| Crystal | Symmetry | System | Theory | Remark | Result | experiment |
|---|---|---|---|---|---|---|
| orthorhombic KBaVO3(SeO3) | No. 57 | - | derived from HSE06, and from the study of self-trapping (r²SCAN, with the carrier's self-interaction removed), with any spin-orbit correction | - | calculated conduction band minimum relative to the small hole polaron level, with any spin-orbit correction to E_g 1.15 eV | - |
| orthorhombic HfCoP | No. 62 | - | r2SCAN | - | mean atomic volume 13.4 A^3/atom | - |
| tetragonal Cs2Ca6Ag2SnSb3 | No. 99 | - | r²SCAN+rVV10 | - | ⟨γ⟩_Wulff 0.38 J/m²; Wulff area ratio A_{hkl}/A_total for the dominant form 60 %; flatness of the equilibrium crystal habit 3.31; elongation of the equilibrium morphology 1; sphericity (Wulff construction) 0.73; energy of formation of a 5 nm nanocrystal -0.689 eV per atom | - |
| double perovskite Ba2ScNbO6 | - | - | HSE06 | - | calculated band gap 4.28 eV | - |
| ζ′-Ag2Ga | - | - | r2SCAN | - | mean atomic volume 16.8 A^3/atom | - |
| Pt3AgSn4 | P-3m1 | - | r2SCAN | - | modulus of elasticity in shear 21 GPa; Young's modulus of elasticity 60 GPa | - |
| rhombohedral RbNaSi4O9 | No. 146 | - | r2SCAN | - | net magnetic moment μ 0.00 μB/atom | - |
| Lu4GaTe3 | P2/c | - | r2SCAN | - | mean atomic volume 27.1 A^3/atom | - |
| cubic Mg6AlO8 | No. 225 | - | r2SCAN | the magnetic order is undecided | net magnetic moment μ 0.07 μB/atom | - |
| Zr7RhCdIn | P4/mmm | neutral In vacancy, In-rich | r2SCAN | - | formation enthalpy 4.14 eV | - |
| cubic ordered Sr3Ge0.75Si0.25O2 | No. 197 | - | r2SCAN | - | formation energy -2.18 eV per atom | - |
| pyrite-type SnO2 | Pa-3 | - | a fit to the RPA's screening (on r²SCAN's bands) | - | inverse screening length μ 1.47 Å⁻¹ | - |
| hexagonal SrTa4O11 | No. 182 | - | the study of doping limits (r²SCAN, against HSE06's band edges) | - | p-type pinning energy relative to the VBM 1.88 eV | - |
| MgSc7In23TcS48 | R3 | - | r²SCANh | the magnetic order is undecided | net magnetic moment μ 0.04 μB/atom | - |
| tetragonal Ba2ZnGaPO3 | No. 129 | - | HSE06+D3 | - | formation energy -2.04 eV per atom | - |
| trigonal Lu3AgCu2S6 | No. 157 | - | PBEsol | - | hydrogenic donor ionization energy E_D 60.2 meV; effective Bohr radius of a hydrogenic donor 7.5 angstrom; static relative permittivity ε_r screening a point charge 15.7 | - |
| CrTi2N3 | I4/mmm | interstitial H | r2SCAN | - | binding energy of a single interstitial H atom -2.42 eV; relaxation volume of one H interstitial 5.0 Å³; change in total magnetization of the cell upon insertion of one H atom 0.44 μ_B | - |
| orthorhombic hafnium digermanide | No. 63 | (010) facet | r2SCAN | - | specific surface energy 1.30 J/m² | - |
| tetragonal Ca15OsO16 | No. 123 | - | G0W0 from r²SCAN, before the exciton | - | calculated G₀W₀ quasiparticle gap (excitonic effects neglected) 3.52 eV | - |
| monoclinic PaTe3 | No. 11 | - | r²SCAN+rVV10 | the magnetic order is undecided | net magnetic moment μ 0.00 μB/atom | - |
| tetragonal Ni9SiTe2 | No. 99 | (001) facet, slab: large | BEEF-vdW, on RPBE's structures | - | adsorption energy ΔE_H calculated with the BEEF-vdW functional 0.09 eV; CO adsorption energy (BEEF-vdW) -0.06 eV; difference in adsorption energies (H minus CO) at the BEEF-vdW level 0.15 eV | - |
| hexagonal NdCo3Si2 | No. 191 | - | r2SCAN | - | ρ 7.50 g/cm³; formation energy with respect to competing phases 71 meV per atom; electronic density of states at the Fermi level N(E_F) 0.37 per eV per atom | - |
| RbBeP | P4/nmm | - | r²SCAN+rVV10 | - | mean atomic volume 21.1 A^3/atom | - |
| monoclinic TlHf2S4 | No. 11 | - | r2SCAN | - | net magnetic moment μ 0.00 μB/atom | - |
| Li3SiS | R-3m | neutral S vacancy | r2SCAN | - | change in net magnetic moment per vacancy 0.00 μ_B | - |
| GaS | P-62c | - | HSE06 | - | calculated lowest direct bandgap 2.71 eV | GaS (phase not stated): smallest direct gap = 3.05 eV (single crystal, 77 K) |
| rhombohedral Ti24Sb24O | No. 146 | non-spin-polarized | r2SCAN | - | formation energy -0.60 eV per atom | - |
| orthorhombic Ti19N20 | No. 65 | - | r2SCAN | - | mean atomic volume 9.6 A^3/atom | - |
| Sn(SeO3)2 | Pa-3 | As on Se's site | derived from HSE06, and from the study of a defect (r²SCAN+rVV10, against HSE06's band edges, with one trapped carrier's self-interaction removed) | - | energy separation between the dopant's acceptor level and the closer band edge 1.95 eV | - |
| monoclinic Y12RuTa3O28 | No. 3 | - | r2SCAN | - | B_0 148 GPa | - |
| Pa3ZrN4 | Cmmm | - | r2SCAN | - | modulus of elasticity in shear 117 GPa; Young's modulus of elasticity 301 GPa | - |
| HgSc2HfS6 | I41/amd | - | r2SCAN | - | ρ 4.75 g/cm³; formation energy with respect to competing phases 26 meV per atom; cohesive energy (E_coh) 4.93 eV per atom | - |